1. LaRhGa2 (Cmcm, No. 63): r²SCAN mean Bader basin volume (La) 22.1 Å³, mean Bader basin volume (Rh) 21.2 Å³, mean Bader basin volume (Ga) 18.5 Å³
2. KLiNpF6 (P-31c, No. 163): r²SCAN nearest neighbours (Li–F) 2.06 Å, nearest neighbours (Np–F) 2.17 Å, nearest neighbours (K–F) 2.66 Å
3. LiLa4AuO8 (Cmmm): r²SCAN mean electron effective mass 1.30 electron masses
4. CaB2S4 (P2_1/c, No. 14): r²SCAN mean electron effective mass 1.80 electron masses
5. CaNiGe2Si (I4mm, No. 107): r²SCAN electrons per atom (filled shells, Ni 3d) 8.9, band centre from the Fermi level (filled shells, Ni 3d) -2.44 eV, electrons per atom (filled shells, Ge 4s) 1.6, band centre from the Fermi level (filled shells, Ge 4s) -8.53 eV, electrons per atom (filled shells, Ge 4p) 2.9, band centre from the Fermi level (filled shells, Ge 4p) -3.78 eV
6. La2RhPd3Sb4 (P-4m2): r²SCAN mean Bader basin volume (La) 23.3 Å³, mean Bader basin volume (Rh) 21.4 Å³, mean Bader basin volume (Pd) 21.1 Å³, mean Bader basin volume (Sb) 24.0 Å³
7. CsK2VCl6 (R3, No. 146): HSE computed band gap 3.1 eV
8. Mg5PdAu2 (Pbam): r²SCAN bulk modulus 75 GPa
9. Ti8MnSi2 (Immm, No. 71): r²SCAN plasma frequency 1.83 eV, rms Fermi velocity 1.72 ×10⁵ m/s, resistivity times mean free path 28.4 ×10⁻¹⁶ Ω m², lowest plasma frequency 1.31 eV, highest plasma frequency 2.29 eV, resistivity times mean free path along best axis 19.6 ×10⁻¹⁶ Ω m²
10. Sc3HfZr4 (Pmn2_1, No. 31): r²SCAN computed band gap with spin-orbit coupling 0.00 eV
11. NaTlNbCl6 (P-31c, No. 163): r2SCAN+rVV10 electron density of states mass 1.0 m_e, effective density of conduction states at 300 K 2.5e+19 per cm³, distance to the next conduction band of its spin 0.07 eV, distance to the conduction bottom of the other spin 0.43 eV, hole mass 4.0 m_e, hole density of states mass 3.9 m_e
12. Fe4Co3 (R-3m, No. 166): r²SCAN net magnetic moment 2.4 μB per atom